Simulation summary

Formula & Symmetry & Method & Result \\
\hline
SrIn6 & P4/nbm & r²SCAN & mean Bader atomic volume of strontium 21.8 Å³; mean Bader atomic volume of indium 29.4 Å³ \\
B3BrO9Sr5 & C222_1 & r²SCAN & mean Bader atomic volume of strontium 17.0 Å³; mean Bader atomic volume of boron 1.6 Å³; mean Bader atomic volume of oxygen 16.2 Å³; mean Bader atomic volume of bromine 33.6 Å³ \\
Sc2Ni4GaGe3 & P-4m2 & r²SCAN & mean Bader atomic volume of scandium 11.5 Å³; mean Bader atomic volume of nickel 14.5 Å³; mean Bader atomic volume of gallium 14.2 Å³; mean Bader atomic volume of germanium 17.4 Å³ \\
CuGaZn5 & C2/c & r²SCAN & mean Bader atomic volume of copper 13.5 Å³; mean Bader atomic volume of zinc 14.8 Å³; mean Bader atomic volume of gallium 18.2 Å³ \\
AgHfKS3 & P2_1/m & r²SCAN & mean Bader atomic volume of potassium 21.5 Å³; mean Bader atomic volume of silver 18.4 Å³; mean Bader atomic volume of hafnium 12.4 Å³; mean Bader atomic volume of sulfur 29.5 Å³ \\
FePd5Zn2 & Pbam & r²SCAN & mean Bader atomic volume of iron 10.4 Å³; mean Bader atomic volume of palladium 16.3 Å³; mean Bader atomic volume of zinc 11.1 Å³ \\
NiPZn & F-43m & r²SCAN & mean Bader atomic volume of nickel 11.3 Å³; mean Bader atomic volume of zinc 11.3 Å³; mean Bader atomic volume of phosphorus 17.8 Å³ \\
Fe9HfMg2 & R-3m & r²SCAN & mean Bader atomic volume of magnesium 5.8 Å³; mean Bader atomic volume of hafnium 15.0 Å³; mean Bader atomic volume of iron 15.7 Å³ \\
Hf2InZn2 & P4/mbm & r²SCAN & mean Bader atomic volume of hafnium 16.2 Å³; mean Bader atomic volume of zinc 18.2 Å³; mean Bader atomic volume of indium 23.3 Å³ \\
Pd5Y3 & P-62m & r²SCAN & mean Bader atomic volume of yttrium 14.9 Å³; mean Bader atomic volume of palladium 23.3 Å³ \\
BaO16Pd8 & Pc & r²SCAN & mean Bader atomic volume of barium 25.4 Å³; mean Bader atomic volume of palladium 11.3 Å³; mean Bader atomic volume of oxygen 11.8 Å³ \\
Cs2F5OV & I4mm & r²SCAN & mean Bader atomic volume of cesium 35.0 Å³; mean Bader atomic volume of vanadium 6.0 Å³; mean Bader atomic volume of oxygen 16.5 Å³; mean Bader atomic volume of fluorine 15.9 Å³ \\
Cu2O4Zn & Pbcm & r²SCAN & mean Bader atomic volume of copper 8.5 Å³; mean Bader atomic volume of zinc 8.7 Å³; mean Bader atomic volume of oxygen 10.6 Å³ \\
Cr5Rh6Sb & C2/m & r²SCAN & mean Bader atomic volume of chromium 10.5 Å³; mean Bader atomic volume of rhodium 16.8 Å³; mean Bader atomic volume of antimony 16.4 Å³ \\
Ti4CN3 & R-3m & r²SCAN & mean Bader atomic volume of titanium 7.7 Å³; mean Bader atomic volume of carbon 12.1 Å³; mean Bader atomic volume of nitrogen 11.4 Å³ \\
Mg3Sr2 & Fdd2 & r²SCAN & mean Bader atomic volume of strontium 26.4 Å³; mean Bader atomic volume of magnesium 41.5 Å³ \\